We ran RPBE on aluminum substituting for silicon at the Σ3 (111)[1-10] symmetric tilt grain boundary in fluorite NiSi2 (one impurity atom per 0.88 nm²) (remark: not checked against measurements) and found that its segregation energy from a substitutional site in bulk NiSi2 (negative if bound) (most stable site) is 0.38 eV.

When a Cd–As defect pair (Cd_Ga–As_N) in wurtzite gallium mononitride (charge +1, atom: Cd with 4 N at 2.13 to 2.65 Å and 1 As at 2.46 Å, part of the defect) is calculated with r²SCAN, the Bader charge of Cd (ground state) is 0.91 e.

When one impact of a neutral 75 eV Ar atom on clean (100) surface of silicon with buckled dimers in a p(2×2) arrangement (normal incidence (polar angle 0°), aim point 0.1 Å from the centre of the widest inter-atomic gap at the top, impact parameters 2.00 Å to Si 1.4 Å below the top and 0.10 Å to Si 2.7 Å below the top, slab temperature 0 K) is calculated with r2SCAN molecular dynamics (remark: the slab is thin for this impact; one trajectory, not a mean), the kinetic energy of the atoms that stay (at the run's end, after 686 fs) is 2.66 eV, the gain in potential energy (at the run's end, after 686 fs) is 10.48 eV and the energy carried off by the damping that stands for the surrounding solid (at the run's end, after 686 fs) is 12.51 eV.

We ran LDA on r2SCAN+rVV10 geometries on a free-standing (101) film of 6 cation layers cut from tetragonal (P42/nmc) Hf0.5Zr0.5O2 (indexed on a 3.6 × 3.6 × 5.2 Å cell, Hf and Zr in alternate planes, bare, doped with 1 Ca for Hf and 1 O vacancy per 45 Å² cell, dopants in the outermost cation layer) (remark: the same calculation in r2SCAN+rVV10 missed its lab check; the doped film is only metastable; the doped film is only metastable with the dopants in the middle; includes a rearrangement of a face with the dopants in the middle) and found that its segregation energy from the film's middle (negative if favorable) is -1.433 eV per Ca.

We ran LDA on a (001)-oriented anatase TiO2/ZrO2 superlattice (5 and 1 cation planes in turn, stress-free, space group C2221, the ideal anatase cell's axes a ≤ b, single domain at 0 K and fixed strain) (remark: the same calculation in r2SCAN+rVV10 missed its lab check; functionals disagree on whether it's polar) and found that its permittivity between fields of ±1 MV/cm (normal to the layers) is 22.3, its polarization induced by 1 MV/cm (normal to the layers) is 1.88 μC/cm² and its energy density stored at 1 MV/cm (normal to the layers) is 0.93 J/cm³.

We ran r²SCAN on a Ga vacancy near the interface of SiO2 on the polar faces of GaN (5.9 Å into the GaN from interface 1, the Ga face, (0001), of GaN against SiO2, at a site bonded to 4 N) (remark: one site in one model; the defect moves or rebonds away from this site; not converged with the cell's size; an unsure charge correction; the same calculation in HSE06 missed its lab check) and found that its effective correlation energy U (charge +3) is 0.59 eV.

We ran r2SCAN on r2SCAN+rVV10 geometries on reacted HBr (split into Br (with no bond to the surface) and H (on N)) on β-Si3N4(0001) with 6.0 Si-H and 6.0 NH per nm² (adsorption density 0.67 nm⁻²) (remark: other products may be lower) and found that its shift of the vacuum level by the adsorbate (relative to the adsorbate-free surface) is 1.04 eV.

When interstitial Ni in monoclinic HfO2 (P21/c) (net spin 0 μB at charge 0 and 1 μB at charge -1) is calculated with HISS (remark: one charge is never the lowest (negative U)), the mass-weighted displacement ΔQ between the charge states (0/-1) is 2.69 amu^½ Å and the largest displacement of an atom between the charge states (0/-1) is 0.18 Å.